DFT results

## orthorhombic CdHfTiO5 (Cmc21)
r2SCAN meta-GGA results
median ħω of optical transitions: 7.477 eV

## cubic Nb3In (Pm-3n)
PBEsol+DMFT results
largest paramagnetic-state d-shell local moment at long times: 0.200 Bohr magnetons
largest instantaneous d-shell magnetic moment: 1.755 Bohr magnetons
quasi-particle mass in units of the bare band mass: 1.153

## monoclinic Pt4In (C2/c), Cd on the In site, 1 out of 6
r2SCAN meta-GGA results
substitution energy E_sub: 0.66 eV

## MgMn2O8 (P-3m1), sheet, 3 layers
DFT-LDA results
calculated E_g (direct): 1.659 eV

## tetragonal Fe2Co2Ni (I4mm)
r2SCAN meta-GGA results
magnetic moment: 1.99 μ_B/atom

## Ta2Nb5, thin film exposing the (0001) face, around 13 Å thick, {111} surface in the parent cubic setting, substitutional V on the outermost Ta sites
HISS results
calculated VBM–CBM gap: 0.00 eV

## rhombohedral ordered Hg0.8Zn0.2Se0.4Te0.6 (R3m), (11-20)-oriented surface, film thickness 8.9 Å
r2SCAN meta-GGA results
IP: 5.34 eV

## trigonal Y3AgIn3Ge2 (P31m), neutral Ag interstitial, 27-atom supercell
GGA-PBEsol results
density of states within about 0.4 eV of the Fermi energy: 0.457 states/eV per atom

## monoclinic HfTa2Se6 (C2/m), nanosheet, 1-layer
rVV10 results
enthalpy of formation: -0.78 eV atom⁻¹

## tetragonal LaYAg2 (P4/mmm), (110)-oriented surface, film thickness 10.3 Å
HSE06 hybrid DFT results
calculated VBM–CBM gap: 0.00 eV

## Mo2S3Te (P-3m1), neutral Te vacancy, 36-atom cell
DFT-LDA results
calculated HOMO-LUMO energy gap ΔE_HL: 0.000 eV

## tetragonal MgRh2Si (P4/mmm), neutral Mg vacancy, 32-atom cell, μ_i = μ_i(pure element)
GGA-PBEsol results
E_f: 2.17 eV